Simulation summary

Sr2RhSi (R3m) was studied in r2SCAN+rVV10, where its density of states at the Fermi energy equals 0.80 per eV per atom.
Within r2SCAN, CeTeO5 (C2/c) is found to have a NN Te–O separation of 1.88 Å and a NN Ce–O separation of 2.12 Å.
trigonal Cl₆SrTlY (P-31c, trigonal) was studied in r2SCAN+rVV10, where its ΔE_hull equals 61 meV atom⁻¹, its energy of cohesion equals 4.25 eV/atom, its mass density equals 3.38 g/cm^3 and its formation enthalpy with spin-orbit coupling equals -2.393 eV/atom.
tetragonal Ga₂RhTa (P4/mmm, tetragonal) was studied in r2SCAN, where its volume-normalized absorption cross section of a small nanosphere in water (400–700 nm) equals 15 μm²/μm³ and its volume-normalized absorption cross section of a small nanosphere in water (700–1350 nm) equals 4.6 μm²/μm³.